Calculations on the Al vacancy (V_Al) in wurtzite AlN (total magnetic moment 1 μB for q = -2 and 0 μB for q = -3, metastable configuration at q = -2) with HISS + one-dimensional multiphonon theory with HSE06 coupling (remark: from an extrapolated curve; other routes probably dominate; such values missed their lab check badly, and real capture can be far faster) yield a direct multiphonon hole capture cross-section at 300 K, charge state -3 of 3e-24 cm².
Calculations on TaMoN in P4/nmm with r2SCAN + SOC + Boltzmann transport (remark: the same calculation in r2SCAN missed its lab check; the phonons aren't converged; the lattice has imaginary phonons at 295 K in one or more functionals) yield an a-axis phonon-limited resistivity at 673 K of 23.0 μΩ·cm, a phonon-limited electrical resistivity along c at 673 K of 178 μΩ·cm and an orientationally averaged phonon-limited resistivity at 673 K of 32.4 μΩ·cm.
Calculations on antipolar orthorhombic (Pbca) Hf0.5Zr0.5O2 with Al on 6.25% of the cation sites and compensating vacancies on 1.56% of the O sites (clamped to the polar phase's (111) plane at +3% biaxial strain, in its own lowest orientation, one quasi-random Hf15Zr15Al2O63 cell) with r2SCAN+rVV10 (remark: not checked against measurements) yield a shortest edge length of the pseudo-cubic unit cell of 5.068 Å, an intermediate pseudo-cubic cell parameter of 5.113 Å and a length of the longest pseudocubic cell edge of 5.272 Å.
Calculations on a substitutional Se dopant complexed with a substitutional Sn dopant (Se_Si–Sn_Si) in diamond cubic Si in Fd-3m (in the q = +2 charge state) with DFT (r2SCAN) (remark: such values missed their lab check; one k-point can split like atoms by about 0.3 eV; the frozen core may make Si's shifts 10 to 20% too large) yield an initial-state Si 2p core-level binding energy shift relative to the pristine crystal for an atom 3.1 Å from the defect center of 1.48 eV, an initial-state ΔE_B(Si 2p) w.r.t. perfect crystal (avg. of 3 atoms at r = 3.2 Å from defect center, lower-valued of 2 site types at this r) of 0.56 eV, a silicon 2p initial-state chemical shift in binding energy, referenced to the perfect lattice and averaged over the 2 atoms in the higher-valued of 2 distinct sets lying 3.2 Å from the centre of the defect of 1.47 eV, a Si 2p ΔBE (initial state, defective minus perfect crystal, 5-atom average at 4.1 Å from the defect center) of 0.65 eV, an initial-state ΔE_B(Si 2p) w.r.t. perfect crystal (avg. of 3 atoms at r = 4.9 Å from defect center, lower-valued of 2 site types at this r) of 0.47 eV and a silicon 2p initial-state chemical shift in binding energy, referenced to the perfect lattice and averaged over the 3 atoms in the higher-valued of 2 distinct sets lying 4.9 Å from the centre of the defect of 0.59 eV.
With ωB97X-D3(BJ), we obtain for the gas-phase reaction MoOCl4 + C6H5OH → MoO(OC6H5)Cl3 + HCl (second reactant: a molecular model of a phenolic hydroxyl; surface modeled: an oxidised carbon mask, or a resist) an entropy of the singlet transition state relative to the separated reactants at 298 K and 1 bar of -177.9 J/(mol K) and a zero-point energy correction to the activation enthalpy from separated reactants (singlet pathway) of -10.6 kJ/mol.
With hybrid DFT (HSE06), we obtain for a C interstitial defect (C_i) in m-HfO2 (charge -1, spin 1/2, about C1 symmetry, nucleus: O with 4 Hf at 2.15 to 2.27 Å, 2.68 Å from the atom with the most spin) (remark: this charge is never the stable one) a ¹⁷O isotropic hyperfine coupling constant of -27.3 MHz, an electron–nuclear dipolar coupling constant T for ¹⁷O (A∥ = A_iso + 2T) of -6.88 MHz, a ¹⁷O quadrupole coupling constant of 0.85 MHz, an EFG asymmetry parameter η of 0.85, a net unpaired spin inside the atomic Voronoi polyhedron of 0.049 electrons and a site-projected net spin of s character (PAW sphere) of 0.003 electrons.
With DFT-PBEsol, we obtain for hcp Sr a unit-cell edge length a of 4.191 Å and a c-axis length of 6.882 Å. As measured, it has a = 4.32, c = 7.06 Å (β, hcp).
With r2SCAN+rVV10 on rescaled rev-vdW-DF2 geometries, we obtain for a single oxygen atom substituted into the niobium lattice 4.6 Å beneath the (110) face (oxygen relaxes away from the ideal site) (remark: the same calculation in rev-vdW-DF2 missed its lab check on pure metals) a reaction energy for substituting O for Nb, consuming H2O(g) and releasing H2(g) and Nb(s) of 0.12 eV.
Calculations on the ionizing collision of an electron with a free Se(SiH3)Cl molecule producing Se(SiH3) + Cl⁺ + 2e with CCSD(T)//ωB97X-D3(BJ) (remark: not checked against measurements) yield a thermodynamic energy threshold E_thr at 0 K of 15.40 eV.
Calculations on the reaction O-H* + MoO2Cl2 → O-MoO2Cl* + HCl at a full inhibitor layer of phenol (bound by phenol + OH* → C6H5O* + H2O; 3.6 per nm²) on amorphous Al2O3 with 7.2 OH per nm² (1.11 nm² cell) with r2SCAN+rVV10 (remark: an unconfirmed saddle; one patch of a glass that a learned potential made; the slab has a lower form) yield a H–Cl distance between the reacting atoms in the transition state of 1.48 Å, a Mo–O distance between the reacting atoms in the transition state of 2.24 Å, an O–H distance between the reacting atoms in the transition state of 1.29 Å and a Mo–Cl distance between the reacting atoms in the transition state of 3.08 Å.
With CCSD(T)//PBE0-D3(BJ), we obtain for the gas-phase reaction Ag(guan) → Ag + guan (guan: N,N'-diisopropyl-2-dimethylamidoguanidinato) (remark: not checked against measurements; the program warned about an electronic state) a bond strength as the dissociation enthalpy at T = 298 K of 219.6 kJ/mol.
With PBE0-D3(BJ), we obtain for gaseous MoI3 a central-atom-to-ligand Mo-I distance of 2.579 Å, an intrinsic atomic orbital (IAO) charge of the central Mo atom of 0.71 e and a Bader partial charge on the Mo centre of 1.13 e.
Calculations on the reaction Mo(NtBu)2(NMe2)2 → Mo(NtBu)(NMe2)2* + NtBu* (Mo(NtBu)2(NMe2)2 = bis(tert-butylimido)bis(dimethylamido)molybdenum) on bare TiSi2 (C54) (001) (in-plane cell area 1.57 nm², pressure of the gas 10 Pa) with transition-state theory on r2SCAN+rVV10 (remark: this method missed its lab check on sticking probabilities; a lower path may exist; includes a rearrangement of the surface; other bonds change too; the adsorbed molecule has a nearly broken bond; the slab has a lower form; with estimated vibrations) yield a base-10 logarithm of the Arrhenius A factor for reaction from the adsorbed precursor state in s⁻¹ at 250 °C of 14.8 and a log10 of the forward rate constant from the adsorbed state (s⁻¹) at 250 °C of 11.5.
With DFT (r2SCAN), we obtain for slip by 1/3[-12-10] on the (10-10) plane in hexagonal Zr in P6_3/mmc (in-plane biaxial strain of +2% (positive = tensile)) a magnitude of the slip displacement vector of 3.310 Å.
With r2SCAN-D4/SMD//B3LYP-D4 with no outer waters, we obtain for the aqueous conversion of [WO2(HPO4)(OH)(H2O)2]⁻ (distorted octahedral, singlet, ligand bound by 1 phosphoryl O, protonated at phosphoryl O) to [WO2(HPO4)(OH)(H2O)]⁻ (octahedral, singlet, ligand bound by 2 phosphoryl O, protonated at phosphoryl O) (balanced by liquid water; ligand, in any protonation state: phosphate) (remark: not checked against measurements) a ΔG⦵ at 25 °C of -1.7 kJ/mol.
With a collision-limit estimate on ωB97M-V//PBE0-D3(BJ), we obtain for the gas-phase reaction Ta(NEtMe)5 → Ta(NEtMe)4 + NEtMe (remark: not checked against measurements) an upper-bound log10 k(p→∞) at 200 °C, with k in s⁻¹ of -7.7, an upper-bound log10 k(p→∞) at 300 °C, with k in s⁻¹ of -2.6 and an upper-bound log10 k(p→∞) at 400 °C, with k in s⁻¹ of 1.0.
With ωB97X-D3(BJ), we obtain for gaseous pyrazine a carbon–hydrogen bond length of 1.086 Å, a r(C–C) of 1.391 Å and a carbon–nitrogen bond length of 1.330 Å.
With ωB97M-V//r2SCAN+rVV10, we obtain for the reaction SnH4(g) + H* → SnH3* + H2(g) (exchange with a surface group; the two bonds swap partners) at a surface Ge atom next to Si on H-terminated Si(001)-(2×1) (periodic surface cell, 2.36 nm²) (remark: not checked against measurements) a ΔE_ads before reaction (negative if bound) of -0.31 eV, a reaction energy from separated reactants to separated products of -0.61 eV, a reaction energy from separated reactants to adsorbed products, before desorption of -0.70 eV and an energy required to desorb the gaseous product of 0.09 eV.
Calculations on the gas-phase dissociative electron attachment e⁻ + GeCl2(SMe2) → GeCl(SMe2) + Cl⁻ with PBE0-D3(BJ)//ωB97X-D3(BJ) (remark: not checked against measurements) yield a thermodynamic energy threshold E_thr at 0 K of 0.47 eV.
With hybrid DFT (HSE06), we obtain for an Ag interstitial defect (Ag_i) in zinc-blende AsGa (remark: a lower state may be missing; this method missed its lab check) a most positive stable charge state of 1 e and a lowest stable charge state q of 0.00 e.
Calculations on a Ga atom (bonded to 4 O; 3.89 Å from the defect) at interstitial H (charge +1; as a hydroxyl; nearest metals Zn at 2.3 Å, Zn at 2.3 Å, Zn at 2.5 Å, In at 2.6 Å and Ga at 2.9 Å) in amorphous InGaZnO4 with LAK on r2SCAN geometries (remark: such values missed their lab check; a learned potential made the glass) yield a C_Q (e²qQ/h) of ⁷¹Ga of 14.6 MHz.
With ωB97M-V/SMD//B3LYP-D4, we obtain for aqueous-phase Si–N bond breaking by HF in silicon nitride modeled by the Si(NH2)F2-N(SiH3)2 cluster (3 additional explicit water molecules, 1 M etchant, associative pathway, not the lowest path found) (remark: this method missed its lab check; ωB97M-V's Si-N barriers are far below those from measured etch rates) an overall free-energy barrier ΔG‡ (25 °C, largest climb from the reactants or any earlier minimum) of 38.1 kJ/mol.
Calculations on the gas-phase reaction B(NHMe)3 → B(NHMe)2 + NHMe with r2SCAN-D4//PBE0-D3(BJ) (remark: not checked against measurements) yield a bond strength as the dissociation enthalpy at T = 298 K of 455.6 kJ/mol.
Calculations on gaseous NFCl (name: chlorofluoronitrogen) with PBE0-D3(BJ)//ωB97X-D3(BJ) (remark: not checked against measurements; a ground state's spin is unsure) yield an adiabatic electron affinity (anion is a weakly bound complex of fragments) of 1.59 eV and an anion VDE (anion is a weakly bound complex of fragments) of 3.56 eV.
With B3LYP-D4/C-PCM with no outer waters, we obtain for aqueous [SbF3(OH)2]²⁻ (distorted square pyramidal, singlet) a highest harmonic frequency of 3775 1/cm.
Calculations on N_S in freestanding 1L MoS2 (2H phase, biaxial strain ε = −2%) with r2SCAN+rVV10 (remark: not checked against measurements) yield an E_f (q = 0) relative to N2 gas and α-S of 1.75 eV.
With hybrid DFT (HSE06), we obtain for N on the O site (N_O) in rhombohedral O6Pb2TiZr in R3m (9b site, nearest neighbors 1 Zr + 1 Ti + 1 Pb, mean bond length 2.19 Å, elemental reservoirs with Δμ = 0) (remark: an unsure finite-size correction; not checked against measurements) a formation energy at the VBM for charge state +5 of -1.47 eV.
With r2SCAN-D4//ωB97X-D3(BJ), we obtain for gaseous 1,2,4,5-C6H2F4 (name: 1,2,4,5-tetrafluorobenzene) (remark: this method's mean absolute error is over its lab check's limit) an ionisation energy (vertical) of 9.23 eV.
Calculations on Nb at Hf's lattice site in an m-HfO2(001) stack between Ti3AlC(001) electrodes (2.2 Å from the electrode's outer plane at interface 1, at a site bonded to 6 O, 7.5×10¹³ per cm²) with LAK (remark: one site in one model; only its sign was checked against measurements) yield a ΔΦ_e, positive for increasing effective work function of 0.35 eV.
With r2SCAN+rVV10, we obtain for Mo_4 cluster on the clean TiN(100) surface (lowest total energy among the structures sampled, no cluster-surface reaction) (remark: this method missed its lab check) an island binding energy per atom with respect to well-separated adatoms (> 0 if bound) of 1.96 eV, an energy to remove one atom from the cluster as an isolated adatom of 3.46 eV, an E_form per atom (vs. bulk metal) of 2.03 eV, a cohesive energy per atom of the adsorbed cluster, including its bonding to the surface, vs. free atoms (positive = bound) of 3.95 eV and an energy required to break up into separate 2- and 2-atom clusters on the surface of 3.25 eV.
Calculations on Zr5Sn4 in P63/mcm (r2SCAN structure) with r2SCAN + SOC + Boltzmann transport with a constant relaxation time (remark: the same calculation in r2SCAN missed its lab check on Hall coefficients for a constant mean free path; so anisotropic that a polycrystal's value can lie far from the mean) yield a weak-field ordinary Hall coefficient at 295 K with the magnetic field along the a axis of 0.195 ×10⁻¹⁰ m³/C, a weak-field ordinary Hall constant at 295 K for a c-axis field (positive if hole-like) of 9.17 ×10⁻¹⁰ m³/C and a direction-averaged ordinary low-field Hall coefficient R_H at 295 K (negative for electrons) of 3.19 ×10⁻¹⁰ m³/C.
Calculations on the gas-phase reaction SnMe3(nPr) → SnHMe3 + propene with PBE0-D3(BJ) (remark: not checked against measurements) yield an enthalpy change of the reaction at 298 K of 106.0 kJ/mol and a reaction entropy ΔS_r (298 K, 1 bar) of 158 J/(mol K).